Simulation summary

cubic Y2O3 (Ia-3), Mn on Y's site, charge -1, spin 5/2, on the Y site with 6 O at a mean 2.28 Å, about S6 symmetry; DD-PBE0 on HSE06 geometries; integrated spin density summed over all Mn sites 4.72 electrons; integrated spin density summed over all O sites 0.26 electrons; integrated spin density summed over all Y sites 0.02 electrons
α-cristobalite SiO2(101) with 4.9 single silanols per nm², N atom (in C4H13N2O3Si; bonded to 2 C and Si) of the adsorbed product of the step O-SiH(NMe2)2* + O3 → O-Si(NMe2)2(OOOH)* (earlier: SiH(NMe2)3 binds at O-H and loses NMe2 as HNMe2), coverage 0.61 per nm²; r2SCAN ΔSCF on r2SCAN+rVV10 geometries (remark: its lab check passed, but had no case like this; the product may have lower forms); binding energy E$_b$ of the nitrogen 1s level with respect to the vacuum level of the surface without adsorbates (calibrated to one measured line) 404.30 eV
Ru (P6$_3$/mmc), Ti-S complex formed by replacing two Ru atoms with one Ti and one S, cell with 96 lattice sites, actual separation 2.67 Å, nominal site separation 2.65 Å, 2 mutual host neighbours; r²SCAN; minimum S-Ru distance 2.39 Å; displacement of S from the ideal lattice site 0.50 Å
an antiparallel bilayer of GaSe-type AlSe on GaSe in AbbA CbbC stacking, sites lettered from the bottom, anions in capitals, strained to a common lattice; r2SCAN+rVV10 (remark: not checked against measurements); valence-band maximum (VBM) energy referenced to the upper vacuum level, at a fraction 0.18 of the path from Γ to K -5.748 eV; layer 1 contribution to the VBM (layers counted from the bottom) 60 %; layer 2 contribution to the VBM (layers counted from the bottom) 40 %; E$_C$(M) − E$_{vac}$,top -3.853 eV; CBM weight on layer 1 from the bottom 17 %; CBM weight on layer 2 from the bottom 83 %